{"compound": "Y2TaNbO8", "space_group": "C2", "method": "SevenNet-l3i5 (machine-learned potential)", "heat of formation [eV atom⁻¹]": -3.17}
{"compound": "PbGeSi4N8", "space_group": "Pm, No. 6", "method": "GFN1-xTB (tight binding)", "remark": "doubtful", "harmonic average of the effective mass of holes over crystal directions [m_e]": 3.100}